compound, space group, method, result
ZnBe3Te4, P-43m, r2SCAN, volume 24.1 Å³/atom
monoclinic lithium gadolinium molybdate (LiGdMo₂O₈), P2/c, r2SCAN+U, bulk modulus 88 GPa
C2N2SeS2, Pnma, HSE06, calculated least direct gap 3.40 eV
β-GaO(OH), Pmn21, a fit to the RPA's screening (on r2SCAN's bands), inverse range of the screening 1.50 Å⁻¹